First-principles data

DFT-r2SCAN run on amorphous HfO₂ bearing 6.7 surface OH per nm², recoil ejection of OH from the surface, kick along the outward normal to the group OH as a whole, which has 2 O-Hf bonds to the surface and whose O lies 1.41 Å below the highest atom, 1.19 nm² cell at 0 K (remark: not checked against measurements; a learned potential made the glass) finished: frozen-atom removal energy (to take neutral OH far away with every atom frozen) = 6.42 eV